DFT results

| compound | space group | case | theory | remark | result |
|---|---|---|---|---|---|
| In2 S1 Sn1 | I-42d | sodium interstitial | a hydrogen-like model (on r²SCAN+rVV10's band mass) | a hydrogen-like estimate | donor level below the CBM 0.00 eV; trap depth of the deepest defect level, relative to the nearest band edge 0.00 eV |
| Ga1 In3 O6 | Ia-3 | bromine interstitial | r²SCAN, against HSE06's band edges | - | donor level below the CBM 1.04 eV; acceptor CTL w.r.t. VBM 1.71 eV; trap depth of the deepest defect level, relative to the nearest band edge 1.04 eV |
| Be2Si2AsP3 | C2 | Rh on Si's site | r²SCAN, against HSE06's band edges | - | donor level below the CBM 1.02 eV; acceptor CTL w.r.t. VBM 1.21 eV; trap depth of the deepest defect level, relative to the nearest band edge 0.66 eV |
| monoclinic yttrium oxytungstate | - | yttrium-site chromium | r²SCAN, against HSE06's band edges | - | donor level below the CBM 2.98 eV; acceptor CTL w.r.t. VBM 4.13 eV; trap depth of the deepest defect level, relative to the nearest band edge 1.86 eV |